r2SCAN+rVV10 with HSE06 band edges run on Cu(111)/BaO-terminated BaZrO3(001) (cubic perovskite structure) interface finished: electron barrier = 1.69 eV
r2SCAN with hybrid band edges run on amorphous Al0.6B0.4O1.5/GaN interface (remark: a learned potential made the glass; this method failed a lab check: barrier for electrons) finished: electron barrier = 3.43 eV
r2SCAN+rVV10 run on tetragonal HgCdTe2(001) [zincblende (100)] with a hexagonal BN(0001) overlayer finished: work of separation = 0.274 J/m², shortest distance across = 3.48 Å, interface dipole = -0.252 eV
r2SCAN+rVV10 run on Rh(111)/BaWO4(101) (scheelite structure) interface finished: spacing = 2.26 Å
r2SCAN+rVV10 with HSE06 band edges run on cubic Ge(100) deposited on orthorhombic SrHfO3(010) finished: valence offset (film less substrate) = 4.31 eV, conduction offset (film less substrate) = -0.761 eV [experiment: the interface of SrHfO3 with Ge: valence band offset = 3.27 eV (Ge's edge is the higher)]
r2SCAN+rVV10 run on Mo(110)/MgF2(100) (rutile structure) interface (remark: this method failed a lab check: a work of adhesion's change between two substrates) finished: work of separation = 0.660 J/m², work of adhesion (at most twice the metal's surface energy) = 0.655 J/m², contact angle = 144 degrees
r2SCAN+rVV10 with HSE06 band edges run on orthorhombic MgGeN2(010) deposited on tetragonal Cu2ZnSnS4(100) finished: valence offset (film less substrate) = -1.74 eV, conduction offset (film less substrate) = 1.09 eV
r2SCAN+rVV10 with HSE06 band edges run on GaS on In2Se3-up (remark: this method failed a lab check: barrier for holes) finished: hole barrier from the lower sheet into the upper = -0.00457 eV
r2SCAN+rVV10 run on R-3m Ge4As2Te7(0001) on Fd-3m Ge(111) finished: shortest distance across = 3.23 Å
r2SCAN+rVV10 run on P-3m1 Ba5Ta4O15(0001) on Pn-3m Cu2O(111) finished: work of separation = 1.04 J/m², shortest distance across = 1.89 Å, interface dipole = -2.35 eV
r2SCAN+rVV10 run on cubic ScPtSb(100) with a cubic TiN(100) overlayer (remark: this method failed a lab check: work of separation) finished: work of separation = 1.10 J/m²
r2SCAN+rVV10 run on I4/mcm Ni2B(110) on P63/mmc Ti2GaC(0001) finished: work of separation = 5.07 J/m², shortest distance across = 2.31 Å, contact potential = -0.0348 eV
r2SCAN+rVV10 with HSE06 band edges run on cubic K(100) on rhombohedral KYS2(10-14) (remark: this method failed a lab check: a barrier's change between two metals on one substrate) finished: electron barrier = 0.188 eV, hole barrier = 3.06 eV
r2SCAN+rVV10 with HSE06 band edges run on trigonal Sb2Te(0001) on trigonal SrMg2As2(0001) (remark: this method failed a lab check: a barrier's change between two metals on one substrate) finished: electron barrier = 1.70 eV, hole barrier = 0.154 eV
r2SCAN+rVV10 with HSE06 band edges run on P-1 Bi4O7(010) on Pmn21 AgCd2GaS4(010) finished: valence offset (film less substrate) = -0.482 eV, conduction offset (film less substrate) = -0.617 eV
r2SCAN+rVV10 with HSE06 band edges run on hexagonal Ti2GaN(0001) on 4H SiC(10-10) (remark: this method failed a lab check: a barrier's change between two metals on one substrate) finished: electron barrier = 1.39 eV, hole barrier = 1.75 eV
r2SCAN+rVV10 with HSE06 band edges run on rhombohedral MgPSe3(0001) deposited on hexagonal MoSe2(0001) finished: valence offset (film less substrate) = -1.36 eV, conduction offset (film less substrate) = 0.245 eV
r2SCAN+rVV10 run on R-3c Al2O3(0001) on R-3c AlF3(0001), fit 2 finished: work of separation = 2.28 J/m², shortest distance across = 1.83 Å, interface dipole = -2.38 eV
r2SCAN+rVV10 run on triclinic HfZrO4(001) [baddeleyite (001)] with a tetragonal ZrO2(001) overlayer finished: work of separation = 3.51 J/m², shortest distance across = 2.13 Å, interface dipole = -0.113 eV
r2SCAN+rVV10 with HSE06 band edges run on cubic LaP(100) deposited on rhombohedral NaTlO2(10-14) finished: valence offset (film less substrate) = 2.54 eV, conduction offset (film less substrate) = 0.792 eV
r2SCAN+rVV10 run on tetragonal BaTe2(101) with an orthorhombic GdGaO3(001) overlayer finished: work of separation = 1.00 J/m², shortest distance across = 2.43 Å, interface dipole = -0.390 eV
r2SCAN+rVV10 with HSE06 band edges run on Pnma SrH2(011) on Pnma LaAsTe(001), fit 3 finished: valence offset (film less substrate) = -1.77 eV, conduction offset (film less substrate) = 1.98 eV
r2SCAN+rVV10 with HSE06 band edges run on cubic BaZrO3(100) deposited on cubic SiC2N4(100) finished: valence offset (film less substrate) = -1.03 eV, conduction offset (film less substrate) = -1.92 eV
r2SCAN run on a-SiO2/a-HfO2 interface with Ag–Ba oxide interlayer (cation ratio 50:50) (remark: a learned potential made the glass) finished: added thickness = 2.49 Å, energy per cation from its crystalline oxide = -0.775 eV
r2SCAN+rVV10 run on cubic CdTe(110) with a cubic Co(111) overlayer (remark: this method failed a lab check: work of separation) finished: work of separation = 1.42 J/m²
r2SCAN run on SrAuGa (Imm2) finished: bulk modulus = 53 GPa
r2SCAN+rVV10 with HSE06 band edges run on Fd-3m ZnGa2O4(110) on C2/m BaBiO3(10-1) finished: valence offset (film less substrate) = -2.19 eV, conduction offset (film less substrate) = 1.64 eV
r2SCAN+rVV10 run on hexagonal WSe2(0001) with a hexagonal Li3As(0001) overlayer finished: work of separation = 0.363 J/m², shortest distance across = 2.62 Å, interface dipole = -0.847 eV
r2SCAN+rVV10 with HSE06 band edges run on vertical SnO/PbFI heterostructure of monolayers finished: electron barrier from the lower sheet into the upper = 2.05 eV
r2SCAN+rVV10 with HSE06 band edges run on vertical PtSe2/WSeTe heterostructure of monolayers finished: electron barrier from the lower sheet into the upper = -0.784 eV
r2SCAN+rVV10 with HSE06 band edges run on cubic CdSe(110) deposited on cubic CaF2(110) finished: valence offset (film less substrate) = 3.63 eV, conduction offset (film less substrate) = -4.47 eV
DD-RSH-CAM with spin-orbit coupling run on double perovskite Sr2AlSbO6 finished: calculated excess of the least direct gap over the band gap by DD-RSH-CAM = 0.00 eV